Simulation summary

Formula & Symmetry & System & Method & Result \\
\hline
Au6Bi3Te2Se & Cm & - & HSE06 & calculated band gap E_g 0.00 eV \\
NbP2 & P6/mmm & - & SCAN & near-Fermi-level density of states (DOS, window half-width ≈ 0.2 eV) 0.605 states/eV per atom; ⟨v_F⟩ 6.971 10⁵ m/s \\
YSH & P63/mmc & (11-20)-plane biaxial strain: +1% & PBEsol & strain energy E_s 1.943 meV atom⁻¹; avg. in-plane stress (+ = tension) 2.097 GPa \\
VRuIrPt intermetallic & Pmmm & using the VFeIrPt cell parameters & PBEsol+DMFT & maximum long-time d-shell magnetic moment in the paramagnetic phase 0.167 μB; largest equal-time local magnetic moment of any d shell 1.822 μB; effective mass enhancement 1.150 \\